BEEF-vdW against the same mixture relaxed again predicts that L21 Au2HfIn (compare: mixture) has a formation energy from competing phases (BEEF-vdW) of 31 meV/atom.
BEEF-vdW against the same mixture relaxed again gives Ca2Sc8Pt9 (R-3m, rhombohedral) (compare: mixture) a formation energy from competing phases (BEEF-vdW) of 16 meV/atom.
BEEF-vdW against the same mixture relaxed again predicts that Sc2PdSb2 (R3m, rhombohedral) (compare: mixture) has a formation energy from competing phases (BEEF-vdW) of 55 meV/atom.
BEEF-vdW against the same mixture relaxed again predicts that RbGd2H2S2 (R-3m, rhombohedral) (compare: mixture) has a formation energy from competing phases (BEEF-vdW) of 35 meV/atom.
BEEF-vdW against the same mixture relaxed again gives Ca2AgZn3As4 (P-3m1, trigonal) (compare: mixture) a formation energy from competing phases (BEEF-vdW) of 48 meV/atom.
BEEF-vdW against the same mixture relaxed again predicts that ScAg3 (I4/mmm, tetragonal) (compare: mixture) has a formation energy from competing phases (BEEF-vdW) of 34 meV/atom.